Task: estimate the DFT-r2SCAN result for Pd3Cu (I4/mmm) (remark: doubtful: the average over energy may be far from the value at the Fermi level itself, and can even change the other way).
Answer: density of states N(E) averaged over approximately EF ± 0.2 eV 1.292 states/eV per atom

Task: estimate the PBEsol+SOC result for EuIr3B2 (P6/mmm).
Answer: density of states N(E) averaged over approximately EF ± 0.2 eV 1.016 states/eV per atom, maximum spin magnetic moment on a single atom 6.415 μB and largest orbital moment magnitude on any atom 0.603 μB

Task: estimate the PBEsol+SOC result for Hg1 Ru1 Zr2 (P4/mmm, tetragonal).
Answer: density of states N(E) averaged over approximately EF ± 0.2 eV 0.714 states/eV per atom

Q: What does DFT-r2SCAN give for Cu4 Pd1 (I4/m, tetragonal) (uniaxially strained by +2.25% along [001], zero transverse strain)?
A: The density of states N(E) averaged over approximately EF ± 0.2 eV is 0.309 states/eV per atom, the ΔE vs. the undeformed cell is 3.792 meV per atom and the uniaxial normal stress (compression negative) is 4.314 GPa.

Q: What does WC give for Hf1 P2 V3 (I4mm, tetragonal) ((110) biaxial strain, ε = +1.5%)?
A: The density of states N(E) averaged over approximately EF ± 0.2 eV is 0.834 states/eV per atom, the ΔE vs. the undeformed cell is 8.761 meV per atom and the average of the two in-plane principal stresses (tension taken as positive) is 6.514 GPa.

Q: What does r2SCAN+D3(BJ) give for Nb1 Se4 Ti1 (P2/m, monoclinic) ((001) biaxial strain, ε = +1%)?
A: The density of states N(E) averaged over approximately EF ± 0.2 eV is 0.480 states/eV per atom, the ΔE vs. the undeformed cell is 1.952 meV per atom and the average of the two in-plane principal stresses (tension taken as positive) is 1.428 GPa.

Q: What does DFT-PBEsol give for Co1 Fe2 Mn2 Pd1 (P2/m, monoclinic) (remark: doubtful)?
A: The density of states N(E) averaged over approximately EF ± 0.2 eV is 1.256 states/eV per atom, the spin polarization around the Fermi energy is -8.81 %, the Voigt–Reuss–Hill shear modulus is 135.4 GPa, the polycrystalline Young's modulus (Hill) is 312.7 GPa, the maximum spin magnetic moment on a single atom is 1.283 μB and the Poisson's ratio νH in the Hill approximation is 0.155.

Q: What does optB88-vdW give for Ir2 Zn1 Zr1 (Fm-3m, cubic) (cell parameters taken from ZrCu2Zn)?
A: The density of states N(E) averaged over approximately EF ± 0.2 eV is 0.129 states/eV per atom.

Q: What does optB88-vdW give for Mg1 Nb1 Ti2 (P4/mmm, tetragonal) (cell parameters taken from Ti2NbIn)?
A: The density of states N(E) averaged over approximately EF ± 0.2 eV is 1.274 states/eV per atom and the average electron speed at the Fermi level is 2.671 10⁵ m/s.

Task: estimate the WC result for Lu2 Ni1 Zn1 (Amm2, orthorhombic).
Answer: density of states N(E) averaged over approximately EF ± 0.2 eV 0.772 states/eV per atom and average electron speed at the Fermi level 3.258 10⁵ m/s

Task: estimate the vdW-DF-cx result for Al1 V1 (Cmmm, orthorhombic).
Answer: density of states N(E) averaged over approximately EF ± 0.2 eV 0.618 states/eV per atom and average electron speed at the Fermi level 3.727 10⁵ m/s

Task: estimate the DFT-HSE06 result for Cu1 Pd2 V1 (P4/mmm, tetragonal).
Answer: density of states N(E) averaged over approximately EF ± 0.2 eV 0.672 states/eV per atom, average electron speed at the Fermi level 4.307 10⁵ m/s, Voigt–Reuss–Hill shear modulus 68.27 GPa, polycrystalline Young's modulus (Hill) 181.5 GPa, C11 296.3 GPa and C12 108.8 GPa

Q: What does LAK give for C4 Hf3 V1 (Pmmm, orthorhombic) (cell parameters taken from Hf3TaC4)?
A: The density of states N(E) averaged over approximately EF ± 0.2 eV is 0.292 states/eV per atom.

Q: What does DFT-HSE06 give for Pd1 Sc1 Sn1 (F-43m, cubic)?
A: The density of states N(E) averaged over approximately EF ± 0.2 eV is 0.705 states/eV per atom, the average electron speed at the Fermi level is 4.574 10⁵ m/s, the Voigt–Reuss–Hill shear modulus is 34.16 GPa, the polycrystalline Young's modulus (Hill) is 92.22 GPa, the C11 is 153.4 GPa and the C12 is 76.91 GPa.

Q: What does BEEF-vdW give for Au2 Ge1 Mg1 Sr1 (Imm2, orthorhombic)?
A: The density of states N(E) averaged over approximately EF ± 0.2 eV is 0.485 states/eV per atom.

Q: What does WC give for C4 Ta3 Zr1 (Pm-3m, cubic)?
A: The density of states N(E) averaged over approximately EF ± 0.2 eV is 0.291 states/eV per atom.

Task: estimate the DFT (LDA) result for In1 Y2 (P6_3/mmc, hexagonal).
Answer: density of states N(E) averaged over approximately EF ± 0.2 eV 1.451 states/eV per atom

Q: What does DFT (LDA) give for Co1 Si2 (I4/mcm, tetragonal)?
A: The density of states N(E) averaged over approximately EF ± 0.2 eV is 0.337 states/eV per atom.

Q: What does DFT-HSE06 give for C1 Nb1 V2 (Cmcm, orthorhombic)?
A: The density of states N(E) averaged over approximately EF ± 0.2 eV is 0.281 states/eV per atom, the Voigt–Reuss–Hill shear modulus is 168.8 GPa, the polycrystalline Young's modulus (Hill) is 419.7 GPa, the Poisson's ratio νH in the Hill approximation is 0.243, the vL (polycrystal) is 8.218 km/s and the vt (polycrystal) is 4.787 km/s.

Q: What does DFT-HSE06 give for Si2Te3 (R-3m) (on the lattice of Ge2Te3)?
A: The density of states N(E) averaged over approximately EF ± 0.2 eV is 0.413 states/eV per atom.

Task: estimate the WC result for Au2 Mg1 Pd3 (P-3m1, trigonal) (cell parameters taken from MgPd3Cu2).
Answer: density of states N(E) averaged over approximately EF ± 0.2 eV 0.202 states/eV per atom

Q: What does r2SCAN-L give for Mo3B4 (Immm)?
A: The density of states N(E) averaged over approximately EF ± 0.2 eV is 0.446 states/eV per atom.

Task: estimate the DFT-HSE06 result for Ba1 Cu2 Pt2 (I4/mmm, tetragonal).
Answer: density of states N(E) averaged over approximately EF ± 0.2 eV 0.249 states/eV per atom

Q: What does DFT (LDA) give for Cr3 Fe1 Mo2 (R-3m, rhombohedral) (+3% uniaxial deformation along [11-20])?
A: The density of states N(E) averaged over approximately EF ± 0.2 eV is 1.472 states/eV per atom, the ΔE vs. the undeformed cell is 9.312 meV per atom and the uniaxial normal stress (compression negative) is 7.952 GPa.